| Crystal | Space group | Case | Method | EA [eV] |
|---|---|---|---|---|
| rhombohedral Sb2S3 | R-3m | isolated sheet, 3 layers thick | HSE06@PBE | 4.98 |